DFT results

Compound  Functional  Remark  Shortest adatom–Ti bond length at the global-minimum site [Å]  Vertical distance above the outermost atom of the clean surface, at the minimum-energy site [Å]  Adatom local spin magnetic moment, magnitude, by Hirshfeld analysis at the energetically most favourable site [μB]
a single Cu adatom on Ti(0001) under 3% of biaxial compression  DFT (PBEsol)  the clean slab's structure differs between functionals  2.46  1.42  0.00